When a surface Ru atom (bonded to 6 Al and 4 Ru, and to W and Cl of the adsorbate; 0.2 Å above the adsorbate-free surface's top heavy atom; one of 2 alike) beside reacted WCl6 (split into Cl4W (on Al and Ru) and 2 × Cl (on Al and Ru)) on bare RuAl(110) (coverage 1.00 per nm²) is calculated with r2SCAN ΔSCF on r2SCAN+rVV10 geometries (remark: its lab check passed, but had no case like this; its calibration, in a metal, may not carry over; other products may be lower), the Ru 3d5/2 XPS peak position on a Fermi-referenced binding-energy scale calibrated with one measured line is 279.50 eV. We ran RPBE ΔSCF on r2SCAN+rVV10 geometries on a surface Ru atom (bonded to 9 Ru, and to S of the adsorbate; level with the adsorbate-free surface's top heavy atom; one of 2 alike) beside intact adsorbed BuSH on pristine Ru(0001) (coverage 0.99 per nm²) (remark: its lab check passed, but had no case like this; at best metastable, as a reacted form is lower) and found that its Ru 3d5/2 XPS peak position on a Fermi-referenced binding-energy scale calibrated with one measured line is 279.76 eV and its ΔBE(Ru 3d5/2) vs. the substrate peak is -0.24 eV. When a Ru atom (in H3N2Ru; bonded to 2 N, and to 2 O of the surface) of the adsorbed product of the step O-Ru(C5H5)* + N2H4 → O-Ru(NHNH2)* + CpH (earlier: RuCp2 binds at O-H and loses Cp as CpH) on α-cristobalite SiO2(101) surface with 4.9 single silanol groups per nm² (coverage 0.61 per nm²) is calculated with r2SCAN ΔSCF on r2SCAN+rVV10 geometries (remark: its lab check passed, but had no case like this; its calibration, in a metal, may not carry over; the product may have lower forms; about the mean of a spin-split line; less sure for a transition metal in a compound), the Ru 3d5/2 XPS peak position on a binding-energy scale zeroed at the adsorbate-free surface's vacuum level and calibrated with one measured line is 286.97 eV.